[DFT (r2SCAN)] Ba3P4 in Fdd2, on the lattice of Sr3P4: mean distance to the nearest neighbour = 2.577 Å, mean distance from the Ba site to its 8 nearest neighbours = 3.171 Å
[DFT (PBE)] Mn4CoP in P4/mcc: mean distance to the nearest neighbour = 2.218 Å, lattice constant a = 5.349 Å, lattice constant c = 4.552 Å, mean distance from the Mn site to its 15 nearest neighbours = 2.650 Å
[DFT (PBE)] Na2HgO2 in I4/mmm, +1.2% shear strain between [100] and [001]: mean distance to the nearest neighbour = 2.150 Å, shortest distance from Hg to its first shell of neighbours = 2.011 Å, longest distance from Hg to its first shell of neighbours = 2.011 Å
[DFT (PBEsol)] HfNbTi2O8 in Cm, +1.6% biaxial strain in the (100) plane, other dimensions held: mean distance to the nearest neighbour = 1.924 Å, shortest distance from Hf to its first shell of neighbours = 2.005 Å, longest distance from Hf to its first shell of neighbours = 2.268 Å
[DFT (r2SCAN)] ordered Zr0.25Ti0.75Si in Cmc2_1, +3% biaxial strain in the (100) plane, other dimensions held: mean distance to the nearest neighbour = 2.539 Å, shortest distance from Zr to its first shell of neighbours = 2.696 Å, longest distance from Zr to its first shell of neighbours = 2.933 Å
[DFT (PBEsol)] ordered Ge0.5Si0.5O2 in P2_1, +0.75% biaxial strain in the (001) plane (remark: doubtful): mean distance to the nearest neighbour = 1.678 Å, shortest distance from Ge to its first shell of neighbours = 1.759 Å, longest distance from Ge to its first shell of neighbours = 1.772 Å
[DFT (PBEsol)] HfZr2N3 in Cmcm, -3% biaxial strain in the (001) plane, other dimensions held: mean distance to the nearest neighbour = 2.183 Å, shortest distance from N to its first shell of neighbours = 2.164 Å, longest distance from N to its first shell of neighbours = 2.268 Å
[DFT (PBEsol)] RuCo3Ag2 in Pmmm, on the lattice of RuCo3Ni2: mean distance to the nearest neighbour = 2.315 Å, mean distance from the Ag site to its 12 nearest neighbours = 2.531 Å